First-principles data

Task: estimate the r²SCAN, from the Fermi surface result for L12 TaIr3.
Answer: mean plasma frequency 5.45 eV

Q: What does r²SCAN, from the Fermi surface give for CaCu5-type ThNi5?
A: The mean plasma frequency is 3.66 eV.

Task: estimate the r²SCAN, from the Fermi surface result for Hf2MoAl3 [P6_3/mmc, no. 194].
Answer: mean plasma frequency 2.57 eV

Q: What does r²SCAN, from the Fermi surface give for CsCl-type cobalt monosilicide?
A: The mean plasma frequency is 4.88 eV.

Task: estimate the r²SCAN, from the Fermi surface result for Ta3W2Ni4 [R-3m].
Answer: mean plasma frequency 2.17 eV

Q: What does r²SCAN, from the Fermi surface give for L12 hafnium trialuminide?
A: The mean plasma frequency is 7.38 eV.

Q: What does r²SCAN, from the Fermi surface give for Fe3Ir5 [Cmmm, no. 65]?
A: The mean plasma frequency is 3.20 eV.

Q: What does r²SCAN, from the Fermi surface give for Co6AlGe [P4/mmm]?
A: The mean plasma frequency is 5.89 eV.

Q: What does r²SCAN, from the Fermi surface give for RhAl (rhodium aluminide) [Pnma, no. 62]?
A: The mean plasma frequency is 5.23 eV.

Q: What does r²SCAN, from the Fermi surface give for ZrFeAl [Imma]?
A: The mean plasma frequency is 3.59 eV.

Q: What does r²SCAN, from the Fermi surface give for ScZrW2MoC5 [Pm, no. 6]?
A: The mean plasma frequency is 3.01 eV.

Q: What does r²SCAN, from the Fermi surface give for HfZr4Ge3 [I4/mcm]?
A: The mean plasma frequency is 2.41 eV.